When P trapped at a vacancy of Os in OsAl (Pm-3m) (P next to 7 Os and 4 Al, one Al atom moved from its own site to a site of Os, including the vacancy's formation, P taken from PH3 with release of H2, removed Os referred to the pure element) is calculated with r²SCAN+rVV10 on rescaled r²SCAN geometries (remark: not checked against measurements), the E_sol (no ZPE) is 0.19 eV and the heat of solution with the ZPE correction calculated in r2SCAN is 0.00 eV. When an additional Au atom in F-doped silica glass (SiOF) with 7% F (charge +3, Fermi level at mid-gap, mean over cells' lowest sites) is calculated with PBEsol on r²SCAN geometries (remark: not checked against measurements; the glass is a bond-switching model; charge or spin leaves the guest in some cells; an electronic state is unsure), the E_sol vs. bulk Au is 11.69 eV and the solution energy relative to an isolated Au atom is 7.96 eV. When Mg on Mo's site in MoC (P-6m2) is calculated with optB86b-vdW on r²SCAN geometries (remark: not checked against measurements), the dissolution energy of Mg with elemental bulk Mg and Mo as reference states is 3.51 eV. We ran r²SCAN on an additional rhenium atom in the amorphous Cu₅₀Zr₅₀ matrix (relaxed from the largest voids, mean over sites) (remark: not checked against measurements; a learned potential made the glass) and found that its E_sol vs. bulk Re is 0.22 eV and its E_sol at the TS of the minimum-barrier hop (vs. bulk Re) is 1.04 eV.